| Crystal | Space group | Case | Functional | Theoretical energy band gap [eV] |
|---|---|---|---|---|
| HfCo2PdSi4 | Pm | ε_biax = -1.5% in the (010) plane | DFT (r2SCAN) | 0.00 |